## initially bare Mo(110), then modified (added S: 14.3 per nm²), recoil ejection of S from the surface, kick along the outward normal to the S atom, which has 1 S-Mo bond to the surface and is outermost, 0.84 nm² cell at 0 K
r²SCAN molecular dynamics results
remark: this method missed its lab check on differences between elements' cohesive energies
threshold recoil energy: 6.07 eV
threshold recoil energy as a multiple of the removal energy without relaxation: 1.31

## Hf(NEtMe)4 adsorbed on Si0.5Ge0.5(100), with OH on each dimer's Si and H on its Ge, on alternate sides of the row, coverage 0.41 per nm², intact
r²SCAN+rVV10 results
remark: one random arrangement of the alloy; at best metastable, as a reacted form is lower in r2SCAN+rVV10
Bader net charge on the adsorbed molecule or its fragments: 0.13 e
adsorption-induced change in vacuum level, ΔE$_{vac}$: -0.43 eV

## wurtzite AlN (P63mc), B on Al's site next to C on N's site, charge 0, spin 1/2, about C1 symmetry, nucleus: Al with 3 N at 1.87 to 1.88 Å and 1 C at 2.10 Å, 2.1 Å from the atom with the most spin
r²SCAN on HSE06 geometries results
²⁷Al quadrupolar coupling constant: 10.1 MHz
local spin population from Voronoi analysis: 0.084 electrons

## aqueous hydrolysis of the Si-O bond of Si(NH$_2$)$_2$(OH)-OSiH$_3$ (SiON cluster model) assisted by H$_3$PO$_4$, 3 further explicit waters, etchant at 1 mol/L, associative path
ωB97M-V/C-PCM//B3LYP-D4 results
remark: this method missed its lab check; the change with temperature is unreliable; probably overstates the barrier, as another protonated group would leave first
lg(k/s⁻¹) per bond from Eyring theory at 80 °C and c(etchant) = 1 mol/L: 3.7
lg(k/s⁻¹) per bond from Eyring theory at 160 °C and c(etchant) = 1 mol/L: 5.3

## amorphous Ga-Zn oxide (Ga:Zn = 1:5), O atom (bonded to 4 Zn; 3.15 Å from the defect) at an O vacancy holding one H (charge -1; as H on metal; the missing O was bonded to 5 Zn; nearest metals Zn at 2.0 Å, Zn at 2.0 Å, Zn at 2.2 Å, Zn at 2.4 Å and Zn at 2.5 Å)
r²SCAN results
remark: such values missed their lab check; a learned potential made the glass; it may ionize in a larger cell; metals trap two of the electrons, and in HSE06 such forms are almost never as stable as charge +1
¹⁷O C_Q: -3.43 MHz
EFG tensor asymmetry: 0.68

## gaseous LaCl2(OtBu), name: (tert-butoxo)dichlorolanthanum
binary-encounter-Bethe (BEB) theory on Hartree-Fock orbitals with an ωB97M-V threshold results
remark: not checked against measurements
peak total electron-impact ionisation cross-section: 22.9 Å²
incident electron energy at maximum ionization cross section: 75 eV

## exit-channel complex of the gas-phase WH(CH$_3$)$_5$ + SiH$_4$ → WH$_2$(CH$_3$)$_4$ + SiH$_3$CH$_3$ ligand exchange, singlet
ωB97X-D3(BJ) results
scissile W–C bond distance: 3.88 Å
Mayer bond order of the W–C bond broken in the reaction: 0.00
scissile Si–H bond distance: 1.79 Å
Mayer bond order of the Si–H bond broken in the reaction: 0.28
W–H distance (bond formed in the reaction): 1.74 Å
W-H Mayer bond order (bond formed by the reaction): 0.62

## BN (F$\bar{4}$3m, no. 216), Be–vacancy defect pair (Be$_{B}$–v$_{B}$), in the lowest form on its migration path
r²SCAN results
remark: the pair may not be bound; not checked against measurements
lowest principal value of the defect elastic dipole, q = -4, Fermi energy at the valence-band maximum (expansion positive): 17.6 eV
elastic dipole tensor, middle principal component, q = -4, E$_F$ at VBM, positive if the defect expands the lattice: 18.1 eV
elastic dipole tensor, max. principal value (q = -4, E$_F$ at VBM, > 0 for expansion): 18.3 eV

## Si diffusion along the coincidence interface of Mo(110) with Ta-terminated WC-type TaN(0001), matched at 15:14 surface cells, rotated by 0.4°, TaN strained by 1.4% and -0.7%
RPBE results
remark: the same calculation in r2SCAN missed its lab check; an idealized interface
activation energy Q for diffusion parallel to [$\bar{1}$11], incl. any defect formation: 3.93 eV
activation energy Q for diffusion parallel to [1$\bar{1}$2], incl. any defect formation: 3.75 eV

## amorphous HfO2 on amorphous In3GaZn2O8, In atom (bonded to 5 O at 2.05 to 2.32 Å; 2.2 Å from the defect's centre; 3.8 Å into the amorphous In3GaZn2O8 from the interface) at an O vacancy with added 2 H (charge +4; 2.1 Å into the amorphous In3GaZn2O8 from the interface) in a stack
PBEsol ΔSCF on HSE06 geometries results
remark: atoms' shifts narrowly missed their lab check; one small model of the interface; includes a wider rearrangement of the stack; the passivant doesn't stay bonded at the defect
In 3d XPS peak shift toward higher binding energy from the average position inside the amorphous In$_3$GaZn$_2$O$_8$ before the defect is introduced: 1.20 eV
initial-state In 3d CLS vs. the mean line of the defect-free a-In$_3$GaZn$_2$O$_8$ interior: 1.22 eV
In 3d CLS, screening part (ref. mean line inside defect-free a-In$_3$GaZn$_2$O$_8$): -0.02 eV

## bare Re(0001) surface, ordered monolayer of the thiol C18H38S (R-SH → RS* + ½ H2, R = octadecyl)
r²SCAN+rVV10 on rev-vdW-DF2 geometries results
remark: not checked against measurements; a small difference, which magnifies errors
ΔE$_{rxn}$ per additional molecule for a coverage change from 3.81 to 4.36 nm⁻² (exothermic if negative): -4.1 eV
ΔE$_{rxn}$ per additional molecule for a coverage change from 4.36 to 5.08 nm⁻² (exothermic if negative): -1.2 eV

## bare InP(110), band of the rock of CH3 bonded to Si (the 2nd highest in wavenumber of 4 such; 2 modes per cell) at the reacting site after the step SiMe3(NMe2) → SiMe3* + NMe2*, 1.5 nm² cell
rev-vdW-DF2 results
remark: not checked against measurements; the product may have lower forms
IR intensity per cell with the field normal to the surface: 40 km/mol

## freestanding (110)-oriented rutile TiO$_2$ (P42/mnm) film 6 cation layers thick, 2×1 cell, bare, doped with 1 Zr for Ti per 38 Å² cell, dopants in the middle layers
one-shot HSE06 on r²SCAN+rVV10 orbitals and geometries results
remark: not checked against measurements
solution energy (taking up monoclinic ZrO2 and giving off rutile TiO2): 0.601 eV per Zr

## Ru(acac)3 adsorbed on B-precovered Ru(10$\bar{1}$5) (10.6 B/nm²), 1.69 nm² cell, acac: acetylacetonate
r²SCAN+rVV10//rev-vdW-DF2 results
remark: the same calculation in rev-vdW-DF2 missed its lab check on clean surfaces; the surface itself rearranges; the program warned about an electronic state; the search may have missed a lower arrangement of the layer; the clean surface was searched harder than the layer; it binds differently on the clean surface
ΔΔE_ads vs. clean surface (positive = weaker binding): 2.79 eV

## HfF4(-111), reaction HfCl4* → Hf vacancy + HfCl4(g) at a top Hf atom (originally bonded to 6 F), 1.78 nm² cell
RPBE//r²SCAN+rVV10 results
remark: not checked against measurements; a state may be metastable
E$_{des}$ of the etch product: -0.17 eV

## amorphous In-Zn oxide (In:Zn = 2:1), H atom (neighbours Zn at 1.59 Å (which has 4 O), Zn at 2.25 Å (5 O); nearest O at 2.67 and 2.73 Å) at interstitial H (charge -1; as H on metal; nearest metals Zn at 1.6 Å, Zn at 2.2 Å, Zn at 2.7 Å, In at 2.8 Å and Zn at 3.0 Å)
LAK on r²SCAN geometries results
remark: such values missed their lab check, which had only other elements; a learned potential made the glass; usually not the lowest form at this charge; includes a lasting rearrangement of the glass
²H quadrupolar coupling constant (C_Q): 0.063 MHz
EFG tensor asymmetry: 0.06

## amorphous Ta3N5, reaction Ta-N + H2S → Ta-SH + H-N of one molecule with one Ta-N bond, at one 2.09 Å bond picked as typical, with the attacked Ta bonded to 5 N, and the leaving N to 4 Ta at angles of 97°, 99° and 148° to the bond
transition-state theory on r²SCAN+rVV10 results
remark: not checked against measurements; a learned potential made the glass; other bonds change too; may be several orders of magnitude too high; the search is unsure in glasses with a metal; the attacked bond doesn't fully break; no tunnelling or back reaction
log10(k/s⁻¹) at 25 °C, with the molecule already next to the bond: 8.0
log₁₀ k$_{eff}$ (effective rate per bond in s⁻¹, equilibrium with 1 bar gas, 25 °C): -28.1

## short-circuited CoSi$_2$/o-Hf$_{0.5}$Zr$_{0.5}$O$_2$/CoSi$_2$ heterostructure (polar Pca2_1 phase, Si-terminated electrodes, all layers (001)-oriented), 8 cation planes thick, ordered alloy, fluorite-type CoSi2 strained to fit the film, abrupt single-domain model, polarization counted from cubic fluorite, with 1/2 H added for each outermost cation at its top interface, polarized away from the top interface, at the interface that the polarization points away from
r²SCAN+rVV10 results
remark: not checked against measurements; the electrode is strained by up to 5.1%
height of the first electrode layer above the film's outermost cations: 2.93 Å
electrode rumpling (first atomic layer): 0.09 Å
Q$_{Bader}$/A of the electrode's nearer half: 6.60 e/nm²
mean H Bader charge (outermost H sites of the film): -0.68 e
mean O Bader charge (outermost O sites of the film): -1.49 e
maximum H–cation rumpling at the film's termination (positive for H outward): 1.46 Å

## zinc-blende ZnSe, selenium divacancy (v$_{Se}$–v$_{Se}$), charge +2
r²SCAN results
remark: such values missed their lab check, which had only other elements
initial-state Zn 2p core-level shift ΔE$_B$ with respect to the perfect crystal for the atom at 0.9 Å from the defect centre: 0.68 eV
initial-state Se 3d core-level shift ΔE$_B$ with respect to the perfect crystal for the atom at 2.7 Å from the defect centre: 0.48 eV
initial-state Zn 2p core-level shift ΔE$_B$ with respect to the perfect crystal for the atom at 2.8 Å from the defect centre: 0.56 eV
initial-state Se 3d core-level shift ΔE$_B$ with respect to the perfect crystal for the atom at 2.8 Å from the defect centre: 0.39 eV
initial-state Zn 2p core-level shift ΔE$_B$ with respect to the perfect crystal for the atom at 3.8 Å from the defect centre: 1.08 eV
initial-state Se 3d core-level shift ΔE$_B$ with respect to the perfect crystal for the atom at 3.8 Å from the defect centre: 0.66 eV

## PF(a) → F(a) + P(a) dissociation step on the Pt(111) facet
r²SCAN+rVV10//rev-vdW-DF2 results
remark: the same calculation in rev-vdW-DF2 missed its lab check
forward barrier E$_a$,fwd, referenced to the adsorbed reactant: 1.58 eV

## thermal ALD of NiSi on Ni/Si-terminated NiSi(010) (axes b < a < c) from Ni(EtCp)2, then SiH2I2, doses: 10 Pa for 2 s then 100 Pa for 10 s, with 5 s purges
a mean-field microkinetic model on optB88-vdW//rev-vdW-DF2 (worse than guessing on published processes) results
remark: this model missed its lab check; growth from the precursor alone may be false; the model has no sink for the precursor's carbon, so any that stays limits growth; some by-products' volatility is assumed; no growth of NiSi, with solid SiC favoured; that may be false, as this functional puts deposition too far uphill; a gap in growth may be false, as a full layer can jam in the model
net growth per cycle (GPC) of Ni at 300 °C: 0.044 atoms/nm²
net growth per cycle (GPC) of Si at 300 °C: 0.083 atoms/nm²

## single interstitial Ti atom in a-In$_2$O$_3$, charge +4, mean over cells
PBEsol on r²SCAN geometries results
remark: not checked against measurements; a learned potential made the glass; may be too low, as a lower state was found; a lower path may be missing
E$_m$ for migration 10 Å away from the lowest-energy site: 2.71 eV

## Al$_3$Ti (I4/mmm, no. 139), D022 structure, in tension along [100], other stresses relaxed
r²SCAN results
transverse strain along [010] at 1% tensile strain: -0.4 %
transverse strain along [010] at 2.5% tensile strain: -1.0 %
transverse strain along [010] at 5% tensile strain: -2.0 %
transverse strain along [010] at 7.5% tensile strain: -3.0 %
transverse strain along [010] at 10% tensile strain: -4.0 %
transverse strain along [010] at 12.5% tensile strain: -5.8 %

## C (Fd$\bar{3}$m, no. 227), substitutional Co dopant, charge 0, spin 1/2, about C2v symmetry, nucleus: C with 4 C at 1.53 to 1.55 Å, 3.84 Å from the atom with the most spin, mean of 4 alike
DD-PBE0 on HSE06 geometries results
¹³C Fermi contact term a: 7.76 MHz
¹³C anisotropic hyperfine parameter b (A∥ = a + 2b): 1.11 MHz
local spin population from Voronoi analysis: 0.008 electrons

## amorphous Al$_2$O$_3$ film on amorphous InGaZn$_4$O$_7$, O atom (bonded to 3 Al at 1.74 to 1.91 Å and 1 Zn at 2.05 Å; 2.4 Å from the defect's centre; 2.1 Å into the amorphous Al2O3 from the interface) at an O vacancy (charge 0; 0.1 Å into the amorphous Al2O3 from the interface) in a stack
r²SCAN ΔSCF on HSE06 geometries results
remark: atoms' shifts narrowly missed their lab check; one small model of the interface; includes a wider rearrangement of the stack
O 1s CLS vs. the same atom with the defect absent: -0.51 eV

## ordinary Al–O bond near the interface between the Al$_2$O$_3$ film and the In-terminated InP(001) surface, 1.3 Å into the amorphous Al2O3 from interface 1, the upper cation-terminated (001) face of InP against Al2O3, total charge 0, reaction: Al-O + H2O → Al-OH + H-O
r²SCAN results
remark: one path at one site in one model; the bonds that change differ from those named; an end point may not be fully relaxed; may include a change elsewhere in the stack; only H's modes are counted, with one too many at the saddle; not checked against measurements
zero-point energy correction to the forward activation energy, with hydrogen: -0.024 eV
zero-point vibrational energy (ZPVE) correction to the forward barrier height, deuterium case: -0.017 eV
zero-point energy correction to the reverse barrier for hydrogen: -0.023 eV
ΔZPE of the reverse barrier with deuterium: -0.016 eV
zero-point energy of the products minus that of the reactants, with hydrogen: -0.001 eV
ZPE correction to the reaction energy (D): -0.001 eV

## the second transition state in the aqueous oxidation of the Si-Si bond of SiH2(NH2)-SiH3 (a cluster model of silicon-rich nitride) by HO2⁻, 3 further explicit waters, etchant at 1 mol/L, multistep oxidation; at this point: Si-O forms and Si-O breaks
ωB97M-V/SMD//B3LYP-D4 results
Si-Si Wiberg bond order (bond to the leaving group): 0.96
q$_{IAO}$(central Si): 0.75 e
charge of the departing Si atom in the intrinsic atomic orbital basis: 0.42 e
Si-O Wiberg bond order (forming bond): 0.04

## amorphous In-Ga-Zn oxide (In:Ga:Zn = 3:1:1), O atom (bonded to 3 In; to 4 In without the defect; 3.31 Å from the defect) at an O vacancy with one H 2.7 Å away (charge -1; as H on metal; the missing O was bonded to 4 In; the metals nearest to the vacant site are In at 1.9 Å, In at 2.3 Å, In at 2.6 Å, In at 2.7 Å and In at 2.8 Å)
LAK on r²SCAN geometries results
remark: such values missed their lab check; a learned potential made the glass; it may ionize in a larger cell; metals trap two of the electrons, and in HSE06 such forms are almost never as stable as charge +1
¹⁷O C_Q: 3.75 MHz

## 4H-SiC (P6$_3$mc, no. 186), As–Ga defect pair (As$_{Si}$–Ga$_{Si}$), 4H polytype, charge 0, on the Si site with 4 C at 1.88 to 1.89 Å and the Si site with 4 C at 1.89 to 1.90 Å, atom: C with 2 Si at 1.86 Å, 1 As at 1.89 Å and 1 Ga at 2.01 Å, 1.9 Å from the defect
HSE06 ΔSCF on r²SCAN geometries results
remark: such values missed their lab check
ΔE$_B$(C 1s) relative to the same site in the perfect lattice: 0.20 eV
C 1s XPS chemical shift vs. the mean of all carbon sites in the defect-free crystal: 0.23 eV

## germanium (100)-(2×1) surface, dimer dangling bonds each saturated by one H, reaction Ge-H* + Hf(NEtMe)4 → Ge-NEtMe* + HfH(NEtMe)3 (ligand's swap with surface hydrogen), 1.28 nm² cell
HSE06-D3(BJ)//r²SCAN+rVV10 results
remark: not checked against measurements
overall activation energy, largest rise from any state to a later one, with desorption included: 1.76 eV

## Al–CH$_3$CH(CH$_2$)CH$_3$ bond cleavage in Al(CH$_3$CH(CH$_2$)CH$_3$)F* to AlF* + CH$_3$CH(CH$_2$)CH$_3$* on the Al-terminated (110) surface of D023-ZrAl$_3$
optB88-vdW//rev-vdW-DF2 results
remark: this method puts whole depositions too far uphill
surface reaction energy ΔE, each adsorbate in its own cell: 0.59 eV

## reaction TiCpCl2* → TiCl2* + (Cp)* on Si/Ti-terminated C54-TiSi2(131) (axes a < b < c)
RPBE//rev-vdW-DF2 results
remark: the barrier may be too low, as DFT didn't follow the whole path; a much lower path may exist; DFT didn't follow the whole path
forward barrier E$_a$,fwd, referenced to the adsorbed reactant: 1.33 eV